{"compound": "monolayer SnS on Cu(100)", "method": "r2SCAN+rVV10 with HSE06 band edges", "remark": "this method failed a lab check: a barrier's change between two contacts, against spectra", "barrier height ΦBn [eV]": 0.76, "barrier height ΦBp [eV]": 1.378}
{"compound": "hexagonal C(0001)/thortveitite-type In2Si2O7(110) Schottky contact", "method": "r2SCAN+rVV10 with HSE06 band edges", "remark": "this method failed a lab check: a barrier's change between two metals on one substrate", "barrier height ΦBn [eV]": 0.68, "barrier height ΦBp [eV]": 4.10}